DFT results

Crystal, Space group, System, Method, Remark, Dissolution energy from the elemental solute [eV]
CoGaZr, #189, isolated Sn solute atom, r2SCAN meta-GGA, it replaces Ga; with a chemical potential of -0.96 eV for the replaced atom, -0.66
DyGa₃Ni₂, #191, isolated Al solute atom, r2SCAN meta-GGA, it replaces Ga; with a chemical potential of -0.51 eV for the replaced atom, -0.75
MoN, #194, isolated Rh solute atom, r2SCAN meta-GGA, it replaces Mo; with a chemical potential of 0.0 eV for the replaced atom, 1.87
CaPd2P2, I4/mmm, dilute Mn solute, r2SCAN meta-GGA, it replaces Pd; with a chemical potential of -0.71 eV for the replaced atom, -0.57
GeMn₂, #194, isolated As solute atom, r2SCAN meta-GGA, it replaces Ge; with a chemical potential of -0.36 eV for the replaced atom, -0.44
ThPtGa, P-62m, dilute Au solute, r2SCAN meta-GGA, it replaces Ga; with a chemical potential of -0.79 eV for the replaced atom, -0.65
η2-AlCu, -, isolated Ta solute atom, r2SCAN meta-GGA, it replaces Al; with a chemical potential of -0.26 eV for the replaced atom, 1.47
Mn5Si3-type Si₃Ti₅, -, dilute point defect C_Si, r2SCAN meta-GGA, with a chemical potential of -2.13 eV for the replaced atom, -0.13
chalcopyrite As₂CdSn, -, isolated Mn solute atom, r²SCAN+rVV10, it replaces Cd; with a chemical potential of -0.52 eV for the replaced atom, -0.60
cubic Laves phase Co₂Ta, -, isolated V solute atom, r2SCAN meta-GGA, it replaces Ta; with a chemical potential of -0.41 eV for the replaced atom, -0.33
C14 Laves phase Cu₃Mg₂Si, -, isolated Ru solute atom, r2SCAN meta-GGA, it replaces Cu; with a chemical potential of -0.28 eV for the replaced atom, -0.23
Cu₇Ni, #225, isolated Ge solute atom, r2SCAN meta-GGA, it replaces Cu; with a chemical potential of 0.0 eV for the replaced atom, -0.28